We ran r2SCAN+rVV10 in VASP on HBr adsorbed on bare anatase TiO2(001) (coverage 0.78 per nm², intact) (remark: not checked against measurements; the real surface's reconstruction is left out; the surface is metastable, as it has a lower form; at best metastable, as a reacted form is lower in r2SCAN+rVV10; a bond of the surface opens) and found that its adsorbate binding energy Eb (more negative = stronger binding) is -0.52 eV.

We ran r2SCAN+rVV10 with HSE06 band edges on substitutional chlorine on the selenium site (ClSe) in clausthalite (lead selenide) (under the most favourable growth conditions for the dopant, Δμ_Cl = -2.19 eV and Δμ_Se = -1.33 eV relative to the elemental phases) (remark: not checked against measurements) and found that its ΔEf(q = +1) with the Fermi energy at the VBM is -0.41 eV and its formation energy with the Fermi level at midgap is -0.05 eV.

When the reaction Ga(CH3)3(g) → Ga(CH3)2* + CH3* (dissociative adsorption; Ga(CH3)2 goes to the As atom and CH3 to the Ga atom) at two bonded surface atoms (bare Ga and bare As) on clean GaAs(110) (1.35 nm² cell) is calculated with HSE06-D3(BJ)//r2SCAN+rVV10 (remark: not checked against measurements), the precursor-state adsorption energy before reaction (negative = bound) is -1.14 eV.

When α-In2Se3-type monolayer In2SeTe2 (Se-In-Te-In-Te, bottom to top) (polar form: fourfold metal down, structure: reversed, fourfold metal up, lattice of the polar form) is calculated with PBEsol with spin-orbit coupling (remark: not checked against measurements), the vacuum-aligned VBM at Γ (upper-side vacuum) is -4.293 eV and the vacuum-aligned CBM at the Gamma point (top-side vacuum reference) is -3.905 eV.

We ran harmonic transition-state theory on r2SCAN+rVV10//rev-vdW-DF2 on the reaction Ir(C2H4)(Cp)* → Ir(Cp)* + C2H4* on Ir(100) (remark: the same calculation in rev-vdW-DF2 missed its lab check on barriers; close to its periodic image, so may depend on the cell's size) and found that its base-10 logarithm of the per-site reverse rate constant in s⁻¹ at 300 °C and unit coverages is 0.6.

We ran PBE0-D3(BJ)/SMD//B3LYP-D4 on the aqueous reaction Si(NHSiH3)2F-NHSiH3 + HF + H3PO4 (Si–N cleavage, silicon nitride cluster model) (3 additional explicit water molecules, 1 M preassociated etchant, associative pathway) (remark: this method missed its lab check; in ωB97M-V/SMD it lies below a neighboring minimum, so is no barrier from that side) and found that its ΔG_TS4 relative to the sum of the isolated reactants (transfer of 2 H, T = 25 °C) is -12.8 kJ/mol.

When a layer of atomic N on the Al/Ir-terminated IrAl(110) surface (5.9 N atoms/nm²) is calculated with BEEF-vdW on rescaled rev-vdW-DF2 geometries (remark: the same calculation in rev-vdW-DF2 missed its lab check on pure metals; the layer reconstructs the surface, and other reconstructions may be lower; metastable, as a structure with two adatoms bonded lies lower), the average adsorption energy per N atom relative to NH3(g) − 3/2 H2(g), negative if exothermic is 1.34 eV.

When the reaction Me-amd* → CH3CNCH3* + CH3N* on Co/Si-terminated CoSi2(110) (Me-amd: N,N'-dimethylacetamidinate) is calculated with optB88-vdW//rev-vdW-DF2 (remark: not checked against measurements), the energy change of the surface reaction, each species adsorbed on its own is -0.73 eV.

We ran transition-state theory on r2SCAN+rVV10 on one NO molecule in SiO2 (amorphous, ordinary density, from bond switching) (at one cell's bottleneck, in a ring of 7 Si and 7 O atoms, centred 2.37 Å from the nearest atom of the undisturbed glass, closest contact N to O 2.50 Å) (remark: not checked against measurements; the glass is a bond-switching model; the search can miss sites where the gas takes an electron or reacts; one of the path's saddles is unconfirmed, so the barrier may be too low; uncertain by an order of magnitude or more; a real film may be far more permeable) and found that its log10 P at 25 °C for that cell (dilute-gas permeability P in mol/(m·s·Pa)) is -21.0, its log10 P at 200 °C for that cell (dilute-gas permeability P in mol/(m·s·Pa)) is -19.0, its log10 P at 400 °C for that cell (dilute-gas permeability P in mol/(m·s·Pa)) is -17.9 and its log10 P at 900 °C for that cell (dilute-gas permeability P in mol/(m·s·Pa)) is -16.6.

When an O atom (neighbours Ga at 1.83 Å (which has 4 O), Zn at 1.92 Å (4 O), Ga at 1.97 Å (4 O), Zn at 2.37 Å (5 O); 2.63 Å from the defect) at interstitial H (charge -1; as H on metal; nearest metals Ga at 1.6 Å, Ga at 2.7 Å, Ga at 2.9 Å, Zn at 3.2 Å and Zn at 3.4 Å) in amorphous oxide with a metal composition of In:Ga:Zn = 1:2:1 is calculated with DFT (r2SCAN) (remark: not checked against measurements; a learned potential made the glass; usually not the lowest form at this charge; without the cell's charged background, about 0.2 eV higher per unit of positive charge; with the core hole its sign may differ), the initial-state O 1s core-level binding energy shift relative to the O average in the defect-free film is 0.18 eV and the change in the atom's initial-state O 1s binding energy on introducing the defect is -0.54 eV.

We ran ωB97M-V/C-PCM//B3LYP-D4 on water attack on cluster-modeled SiGe (Si(GeH3)(OH)F-GeH3) with Si-Ge bond rupture in aqueous solution (pure water, 3 explicit water molecules added, via the associative pathway) (remark: this method missed its lab check; ωB97M-V's barriers for Ge and SiGe are far above those from measured etch rates) and found that its activation free energy at 25 °C (largest rise from the reactants or any earlier minimum) is 78.4 kJ/mol and its log10 of the Eyring rate constant per bond (s⁻¹) in pure water at 25 °C is -0.9.

When the Hf primary knock-on atom (PKA) in HfO2 (hafnium oxide) (monoclinic baddeleyite, a < b < c, β = 99°, 7-fold coordinated by O, 192-atom cell at 0 K, recoil about 3° off [010] and 38° from the nearest bond direction, path passing 1.3 Å from the O atom 1.6 Å ahead) is calculated with r2SCAN molecular dynamics (remark: this method missed its lab check in oxides; from the kinematics of one head-on collision with a free atom), the kinematic threshold energy Eth of incident Xe ions for any lasting lattice damage is 42.0 eV and the minimum electron kinetic energy to reach the recoil threshold for any residual lattice damage is 1400 keV.

When the 84 O atoms in amorphous oxide with a metal composition of In:Ga:Zn = 1:1:4 (defect-free quenched configuration #5) is calculated with r2SCAN with semicore states (remark: such values missed their lab check; a learned potential made the glass), the mean absolute C_Q(¹⁷O) (all sites) is 3.19 MHz, the average magnitude of C_Q(¹⁷O) for the 27 O atoms bonded to 3 metals is 4.50 MHz and the average magnitude of C_Q(¹⁷O) for the 57 O atoms bonded to 4 metals is 2.57 MHz.

When the nitrogen-hydrogen pair (N(O)–H(i)) in β-gallium oxide (C2/m, monoclinic) (oxygen site having 3 gallium neighbours, mean distance 1.87 Å, excess of spin-up over spin-down worth 0 μB at charge +2 and 1 μB at charge +1, charge +1 relaxed to a metastable form) is calculated with DD-r2SCAN (remark: a lower electronic state was found; one charge is never the lowest (negative U); the pair isn't bound at some charges; the host also self-traps holes; from an extrapolated curve; such barriers missed their lab check, and real ones can be far lower), the hole capture barrier from Marcus theory (initial charge state +1) is 0.20 eV.

We ran PBEsol on r2SCAN+rVV10 geometries on an unsupported 6-cation-layer (100) slab cleaved from ferroelectric o-ZrO2 (Pca21) (polar axis [001], bare (1×2) slab, 1 Ca on Zr sites and 1 oxygen vacancy per 51 Å², dopants in the topmost cation layer) (remark: not checked against measurements; the doped film is only metastable) and found that its solution energy per Ca, taking up rock-salt CaO and giving off monoclinic ZrO2 is -0.256 eV per Ca and its dopant-induced shift in the vacuum-level step ΔE_vac (dopant side minus far side) is -0.68 eV.

We ran optB88-vdW//rev-vdW-DF2 on an atom of tungsten bound to the Si-terminated (112) face of tetragonal WSi2 already covered with 12.1 extra silicon atoms per square nanometer (slab cell with a surface area of 1.24 nm²) (remark: the same calculation in rev-vdW-DF2 missed its lab check on clean surfaces; the surface itself rearranges; the layer rearranges into a higher form than its reference, and a lower one may exist) and found that its E_f vs. bulk W is 0.15 eV and its ΔΔE_ads vs. clean surface (positive = weaker binding) is -1.29 eV.

When Sc on Ge's site in rutile GeO2 (P42/mnm) (charge 0, spin 1/2, about Cs symmetry, nucleus: O with 2 Ge at 1.82 to 1.84 Å and 1 Sc at 2.02 Å, 2.86 Å from the atom with the most spin, mean of 2 alike) is calculated with r2SCAN on HSE06 geometries (remark: the sign means little, as η is near 1), the ¹⁷O quadrupolar coupling constant CQ is 5.37 MHz.

We ran DFT (r2SCAN) on an O atom (bonded to 3 Ga; 3.26 Å from the defect) at an O vacancy with two H 4.2 and 7.2 Å away (charge +2; as one H on metal and a hydroxyl; the missing O was bonded to 3 Ga; the metals nearest to the vacant site are Ga at 1.9 Å, Ga at 2.2 Å, Ga at 2.3 Å, Ga at 3.0 Å and Ga at 3.0 Å) in amorphous InGaO_x (In/Ga = 1/5) (remark: such values missed their lab check; a learned potential made the glass) and found that its C_Q(¹⁷O) is 5.27 MHz and its EFG asymmetry parameter η is 0.50.

When the titanium-vacancy pair (TiMg–VMg) in MgO (magnesium oxide) (charge -2, spin 1, about C2v symmetry, nucleus: O with 6 Mg at 2.07 to 2.18 Å, 4.7 Å from the atom with the most spin, mean of 4 alike) is calculated with DD-PBE0 on HSE06 geometries, the ¹⁷O A_iso is -0.28 MHz, the electron–nuclear dipolar coupling constant T for ¹⁷O (A∥ = A_iso + 2T) is -0.12 MHz, the ¹⁷O quadrupolar coupling constant CQ is 0.26 MHz and the Voronoi atomic spin population ρ is 0.001 electrons.

When an O atom (bonded to 4 In; 3.40 Å from the defect) at interstitial H (charge +1; as a hydroxyl; nearest metals In at 2.6 Å, In at 2.7 Å, In at 2.7 Å, In at 2.8 Å and In at 2.9 Å) in amorphous InZnO_x (In/Zn = 1/1) is calculated with LAK on r2SCAN geometries (remark: such values missed their lab check; a learned potential made the glass), the C_Q(¹⁷O) is 2.72 MHz.

We ran DFT-PBEsol on In at the coincidence interface of Ru(0001) with bcc Ta(110) (one solute atom per 0.76 nm², matched at 6:5 surface cells, rotated by 19.5°, Ta strained by 0.2% and -1.8%) (remark: not checked against measurements; an idealized interface, with no sites tried inside the Ta) and found that its E_seg at the most favorable segregation site, relative to a substitutional site in bulk Ru (negative if bound) is -0.50 eV.

We ran RPBE on r2SCAN geometries on substitutional bismuth on the niobium site (BiNb) in NbN (niobium nitride) (P-6m2, hexagonal) (Δμi ≤ 0 and vacancy E_f ≥ 0 as the only bounds on the rich limits, no limits from other compounds) (remark: not checked against measurements) and found that its heat of solution of bulk bismuth at the Nb-rich limit is 6.46 eV and its heat of solution of bulk bismuth at the N-rich limit is 4.55 eV.

We ran PBEsol on r2SCAN geometries on K substituting for Ta in amorphous Ru37Ta37N26 (sample mean, one value per site) (remark: not checked against measurements; a learned potential made the glass; some hops differ from the host atom's; only 2 sites gave a value; sites were chosen for an easy hop of the host's atom) and found that its binding energy with an adjacent tantalum vacancy, positive when binding is favorable is 0.26 eV.

When the aqueous cleavage of the Si-N bond of SiF3-N(CH3)SiH3 (a cluster model of SiCN) by water (helped by H3PO4) (3 further explicit waters, etchant at 1 mol/L, associative path) is calculated with r2SCAN-D4/SMD//B3LYP-D4 (remark: this method missed its lab check; ωB97M-V's Si-N barriers are far below those from measured etch rates), the activation free energy at 25 °C (largest rise from the reactants or any earlier minimum) is 47.1 kJ/mol and the log10 of the Eyring rate constant per bond (s⁻¹) at 25 °C and 1 M etchant is 4.5.

When the reaction AlH3(N(CH3)3)* → AlH2(N(CH3)3)* + H* on Al-terminated RuAl(100) precovered with 5.6 Cl per nm² (1.07 nm² cell) is calculated with rev-vdW-DF2 (remark: this method missed its lab check on clean surfaces' barriers; the search may have missed a lower arrangement of the layer), the ETS − EIS, with the adsorbed reactant as initial state is 0.60 eV and the TS energy shift, covered minus clean surface, gas-referenced is -1.34 eV.

When Pb on Bi's site in BiSbTe3 (P2/m) (an ordered alloy, in the growth that favours it most, with chemical potentials relative to the elements of -0.97 eV for Pb and -0.67 eV for Bi) is calculated with r2SCAN+rVV10 with HSE06 band edges + a hydrogenic model with r2SCAN's band mass (remark: an unsure finite-size correction; not checked against measurements), the ΔEf(q = 0) with the Fermi energy at the VBM is 0.28 eV.

We ran PBEsol on r2SCAN geometries on Li migration by the vacancy mechanism in NiSi2 (Fm-3m) (on Si's site, paired with a vacancy of Si) (remark: not checked against measurements; an upper bound; activation energies built on it missed their lab check) and found that its barrier to long-range 3D migration is 1.32 eV and its highest saddle-point energy for solute jumps, relative to the most stable solute–vacancy pair is 0.74 eV.

We ran hybrid DFT (HSE06) on the germanium-silicon pair (GeZr–SiZr) in monoclinic zirconia (P21/c, monoclinic) (charge -1, spin 1/2, about C1 symmetry, nucleus: Zr with 7 O at 2.05 to 2.27 Å, 3.64 Å from the atom with the most spin) (remark: this charge is never the stable one; the isotropic part is numerically unsure by about 3 MHz; the isotropic part lacks core polarization) and found that its isotropic hyperfine parameter a for zirconium-91 is -5.30 MHz.

When a Ga atom (bonded to 4 O at 1.83 to 2.02 Å) in amorphous In-Ga-Zn oxide (In:Ga:Zn = 1:3:2) (defect-free, quenched sample 8) is calculated with LAK on r2SCAN geometries (remark: such values missed their lab check; a learned potential made the glass), the ⁷¹Ga quadrupole coupling C_Q (eQV_zz/h) is -22.4 MHz.

When interstitial H in amorphous InGaZnO4 (mean over 3 sites with 2 In around the hydroxyl's O) is calculated with hybrid DFT (HSE06) (remark: a learned potential made the glass; not checked against measurements), the smallest single-jump barrier for the proton to move to another O, charge +1 is 0.78 eV.

When the chlorine-vacancy pair (ClC–VSi) in 4H-silicon carbide (hk configuration, Si(h) and C(k) sites, total magnetic moment 1 μ_B for q = +2 and 2 μ_B for q = +1) is calculated with hybrid DFT (HSE06) (remark: the spin is unsure; may be a broken-symmetry spin state; such values missed their lab check), the emission linewidth at 0 K for electron capture by the +2 charge state is 0.33 eV and the FWHM at 0 K of the luminescence from hole capture by a centre of charge +1 is 0.33 eV.

We ran r2SCAN+rVV10 on the reaction Si-Si + HBr → Si-Br + H-Si of one molecule with one Si-Si bond in non-crystalline SiC hydrogenated to 42 at.% H (cell formula Si40C44H60) (at a representative 2.39 Å Si–Si bond, attacked Si coordinated by 1 H, 2 C and 1 Si, leaving Si by 2 C and 2 Si at 95°, 115° and 130° to the bond) (remark: barely checked against measurements; the glass is a bond-switching model; probably about 0.2 eV too low, to judge by coupled cluster on molecules; the highest of 2 saddles) and found that its transition-state energy relative to the gas-phase molecule and pristine glass is 2.38 eV and its transition-state energy above the molecule's lowest state beside the bond is 1.84 eV.